DFT results

Q: What does PBEsol on r2SCAN+rVV10 geometries give for a substrate-free ZrO<sub>2</sub> film 6 cation layers thick, cut parallel to the (-111) plane of the monoclinic P21/c crystal (no surface passivation, Sr incorporated on Zr sites of the uppermost cation layer, 1 per 44 Å² cell along with 1 oxygen vacancy) (remark: not checked against measurements)?
A: The energy of solution of rock-salt SrO with formation of monoclinic ZrO<sub>2</sub> is -0.898 eV per Sr and the ΔE<sub>vac</sub>(doped) − ΔE<sub>vac</sub>(undoped) with ΔE<sub>vac</sub> taken as dopant-side face minus far face is -1.22 eV.